DFT results

| Compound | System | Method | Remark | Result |
|---|---|---|---|---|
| Si(100)-(2×1), with one F on each dimer atom | etch step (*Si)CF3 + F2(g) → *SiF + CF4(g) (F2 breaking the last C-Si back bond; once the site has reacted with 2 F2; C in place of the reacting Si atom), 1.18 nm² cell | r2SCAN+rVV10 | its k-points omit Γ, so the gap may be too wide | highest occupied level of the slab (before the step, relative to vacuum) -6.85 eV; lowest unoccupied level of the slab (before the step, relative to vacuum) -5.26 eV |
| OH-functionalized amorphous SiO₂ at 4.1 OH/nm² | etch step (*O)2SiF2 + Cl2(g) → (*O)SiClF2 + *OCl (Cl2 breaking the Si-O back bond; once the site has reacted with 1 HF), at the Si atom initially bonded to two F (1.57, 1.58 Å) and two O (1.61, 1.61 Å), 1.61 Å bond cleaved, 1.45 nm² surface cell | r2SCAN+rVV10 | one patch of a glass that a learned potential made; one site of one small amorphous model; the surface is metastable, as it has a lower form | highest occupied level of the slab (before the step, relative to vacuum) -8.37 eV; lowest unoccupied level of the slab (before the step, relative to vacuum) -2.12 eV; change in the cell's outward dipole (at the transition state, from the surface before the step) -0.04 e Å |
| β-Si₃N₄(0001) surface with 6.0 NH₂ groups and 6.0 NH groups per nm² | etch step (*N)2TiF2 + H2O(g) → (*N)TiF2(OH) + *NH (H2O breaking the Ti-N back bond; once the site has reacted with 1 HF; Ti in place of the reacting Si atom; the site also has a dative bond to *NH2), periodic slab with a lateral area of 1.50 nm² | r2SCAN+rVV10 | - | highest occupied level of the slab (before the step, relative to vacuum) -4.66 eV; lowest unoccupied level of the slab (before the step, relative to vacuum) -2.15 eV; change in the cell's outward dipole (at the transition state, from the surface before the step) 0.03 e Å |